AgCNTe (space group Cm); r2SCAN; V/N 29.5 Å^3/atom
TaRu2 (space group Cmmm); OFR2; V/N 14.8 Å^3/atom
Cs2PbI4 (space group C2/m); r2SCAN; V/N 49.0 Å^3/atom
ZnSiN2 (space group P3m1), uniaxial strain ε = +1.5% along [11-20]; MACE-MPA-0 (machine-learned potential); V/N 10.9 Å^3/atom
As2SSe2 (space group R-3m), -1.5% biaxial strain parallel to (0001); r2SCAN+D3(BJ); V/N 21.6 Å^3/atom
BaAlGaO4 (space group Cc); r2SCAN+D4; V/N 15.2 Å^3/atom
Al5P2As2Sb (space group R3m); PBEsol; V/N 23.0 Å^3/atom
Al2GaAs3 (space group R3); r2SCAN; V/N 22.9 Å^3/atom
TaSi2C3 (space group P3m1); TM; V/N 11.5 Å^3/atom
SrCoF6 (space group R-3m); PET-OMat-S (machine-learned potential); V/N 12.8 Å^3/atom
ZnCd3Se4 (space group P-43m); MACE-MPA-0 (machine-learned potential); V/N 28.5 Å^3/atom
LaRh2Si2N (space group I4/mmm), +4.5% biaxial strain parallel to (100); HSE06; V/N 16.3 Å^3/atom